First-principles data

r²SCAN predicts that La$_{4}$Ir$_{4}$ZnPd$_{3}$ [P2/m, monoclinic] has a speed of sound (shear waves, polycrystal) of 1.810 km/s and a Debye temperature from elastic constants of 226.6 K.
PET-MAD-S 1.6 (machine-learned potential) predicts that Ta$_{5}$NbCd$_{4}$ [Cmmm, orthorhombic] has a speed of sound (shear waves, polycrystal) of 2.047 km/s and a Debye temperature from elastic constants of 255.1 K.
PET-OMat-S (machine-learned potential) gives MgZnPt$_{6}$ [Fm-3m, cubic] a speed of sound (shear waves, polycrystal) of 1.943 km/s and a Debye temperature from elastic constants of 261.7 K.
PET-OMAD-S (machine-learned potential) gives NbMoAs$_{3}$ [Cm, monoclinic] a speed of sound (shear waves, polycrystal) of 2.878 km/s and a Debye temperature from elastic constants of 365.6 K.
MACE-MPA-0 (machine-learned potential) predicts that YLu3Ni16Cd4 [P-43m] has a speed of sound (shear waves, polycrystal) of 2.397 km/s and a Debye temperature from elastic constants of 329.1 K.
PET-OMat-S (machine-learned potential) predicts that La$_{2}$YB$_{6}$ [R-3m, rhombohedral] has a speed of sound (shear waves, polycrystal) of 4.379 km/s and a Debye temperature from elastic constants of 603.7 K.
GGA-PBEsol predicts that Fe2Pt5Ni3 [P4/mmm] has a speed of sound (shear waves, polycrystal) of 2.543 km/s and a Debye temperature from elastic constants of 359.4 K.
GGA-PBEsol predicts that ZrCrAlC [P-6m2, hexagonal] has a speed of sound (shear waves, polycrystal) of 3.884 km/s and a Debye temperature from elastic constants of 532.4 K.
SevenNet-0 (machine-learned potential) gives Ba$_{3}$In$_{2}$AsP$_{3}$ [Cm, monoclinic] a speed of sound (shear waves, polycrystal) of 1.433 km/s and a Debye temperature from elastic constants of 152.2 K.
PET-MAD-S 1.6+D3(BJ) (machine-learned potential) predicts that Zn$_{2}$HgIn$_{3}$P$_{3}$S$_{3}$ [Cm, monoclinic] has a speed of sound (shear waves, polycrystal) of 2.344 km/s and a Debye temperature from elastic constants of 272.9 K.
PET-OMAD-S (machine-learned potential) gives Sr3SeTeS [#12] a speed of sound (shear waves, polycrystal) of 2.419 km/s and a Debye temperature from elastic constants of 255.1 K.
SevenNet-0 (machine-learned potential) predicts that ScTiNi$_{4}$AlGa [Imm2, orthorhombic] has a speed of sound (shear waves, polycrystal) of 2.437 km/s and a Debye temperature from elastic constants of 339.8 K.
PET-OMat-S (machine-learned potential) predicts that Ta$_{3}$NbAu$_{8}$ [Immm, orthorhombic] has a speed of sound (shear waves, polycrystal) of 1.934 km/s and a Debye temperature from elastic constants of 249.1 K.
MACE-MPA-0 (machine-learned potential) predicts that Lu5ScSe4S4 [P1] has a speed of sound (shear waves, polycrystal) of 2.247 km/s and a Debye temperature from elastic constants of 257.4 K.
PET-OMAD-S (machine-learned potential) gives Sc$_{8}$AlInBi$_{2}$N$_{4}$ [Imm2, orthorhombic] a speed of sound (shear waves, polycrystal) of 3.179 km/s and a Debye temperature from elastic constants of 411.1 K.
GGA-PBEsol gives Ti$_{4}$VFe$_{5}$ [P4/mmm, tetragonal] a speed of sound (shear waves, polycrystal) of 3.623 km/s and a Debye temperature from elastic constants of 524.2 K.
MACE-MPA-0 (machine-learned potential) predicts that Ca4Mg2CoRh3 [C2] has a speed of sound (shear waves, polycrystal) of 2.378 km/s and a Debye temperature from elastic constants of 281.9 K.
PET-OMat-S (machine-learned potential) predicts that SrCo$_{3}$Rh$_{2}$P$_{2}$ [Cm, monoclinic] has a speed of sound (shear waves, polycrystal) of 2.924 km/s and a Debye temperature from elastic constants of 397.2 K.
r²SCAN gives TaTiW$_{2}$Mo$_{2}$ [I4/mmm, tetragonal] a speed of sound (shear waves, polycrystal) of 2.329 km/s and a Debye temperature from elastic constants of 309.9 K.
SevenNet-0 (machine-learned potential) predicts that Mn$_{3}$Al$_{3}$Si$_{2}$Ge [Fmm2, orthorhombic] has a speed of sound (shear waves, polycrystal) of 3.080 km/s and a Debye temperature from elastic constants of 442.1 K.
PET-OMat-S+D3(BJ) (machine-learned potential) gives HfZrPd2Ge2 [Pmn21] a speed of sound (shear waves, polycrystal) of 2.738 km/s and a Debye temperature from elastic constants of 356.2 K.
SevenNet-l3i5 (machine-learned potential) gives CsKIn$_{2}$F$_{6}$ [R3, rhombohedral] a speed of sound (shear waves, polycrystal) of 1.561 km/s and a Debye temperature from elastic constants of 190.0 K.
SevenNet-0 (machine-learned potential) gives ZnCdSn$_{2}$O$_{6}$ [R3, rhombohedral] a speed of sound (shear waves, polycrystal) of 3.048 km/s and a Debye temperature from elastic constants of 439.2 K.
EAM (force field) predicts that Co$_{6}$Pd$_{3}$PtNi$_{6}$ [Fmm2, orthorhombic] has a speed of sound (shear waves, polycrystal) of 2.388 km/s and a Debye temperature from elastic constants of 349.0 K.
PET-MAD-S 1.6 (machine-learned potential) gives Cd2Sn2Bi3Sb [C2] a speed of sound (shear waves, polycrystal) of 1.520 km/s and a Debye temperature from elastic constants of 151.6 K.
MACE-MPA-0 (machine-learned potential) gives Gd2Ni8SiGe [Immm] a speed of sound (shear waves, polycrystal) of 2.775 km/s and a Debye temperature from elastic constants of 382.8 K.
PET-OMat-S (machine-learned potential) predicts that U3Fe2PtGa3 [P-6] has a speed of sound (shear waves, polycrystal) of 1.744 km/s and a Debye temperature from elastic constants of 225.3 K.
SevenNet-l3i5+D3(BJ) (machine-learned potential) gives CsLiTeBr$_{4}$Cl$_{2}$ [C2, monoclinic] a speed of sound (shear waves, polycrystal) of 1.080 km/s and a Debye temperature from elastic constants of 110.3 K.
PET-OMAD-S (machine-learned potential) gives HfTi2Cu4Si4 [Imm2] a speed of sound (shear waves, polycrystal) of 3.224 km/s and a Debye temperature from elastic constants of 446.9 K.
PET-OMAD-S (machine-learned potential) predicts that HfZr$_{5}$Al$_{2}$N$_{2}$ [Amm2, orthorhombic] has a speed of sound (shear waves, polycrystal) of 3.301 km/s and a Debye temperature from elastic constants of 424.6 K.
PET-MAD-S 1.6 (machine-learned potential) gives W$_{3}$P$_{2}$N [R32, rhombohedral] a speed of sound (shear waves, polycrystal) of 3.069 km/s and a Debye temperature from elastic constants of 433.6 K.
PET-OMat-S (machine-learned potential) gives Sc$_{4}$PAsBiSb [Imma, orthorhombic] a speed of sound (shear waves, polycrystal) of 2.563 km/s and a Debye temperature from elastic constants of 299.4 K.